Simulation summary

According to r²SCAN+rVV10, Sr4As2O (I4/mmm) has an energy above hull of 0.0 meV/atom, a cohesive energy of 4.27 eV/atom and a density of 4.52 g/cm³.
According to r²SCAN, Gd5 O12 Y3 (I212121) has a volume of 15.4 Å³/atom.
According to r²SCAN+rVV10, Cl6 In2 Rb1 Y1 (R3) (remark: has imaginary modes) has a most imaginary phonon frequency of -11 cm-1, a highest phonon frequency of 286 cm-1 and a highest longitudinal phonon frequency at gamma of 286 cm-1.
At the r²SCAN level, Ag1 Bi1 In4 S8 (R3m) shows a static dielectric constant of 15.7.